Simulation summary

LaAuSnTe₃ [P2₁/m, No. 11]; r2SCAN+rVV10; E_form: -0.83 eV atom⁻¹